Simulation summary

Formula & Symmetry & System & Method & Remark & Result \\
\hline
InLaCuGa$_2$ & I-4m2 & - & DFT-PBEsol & - & compression modulus 83 GPa \\
Sn6SSeTe4 & P3m1 & on the lattice of Ge6SSeTe4 & rVV10 & without LO-TO splitting & ω$_{max}$(Γ) 207 cm^-1 \\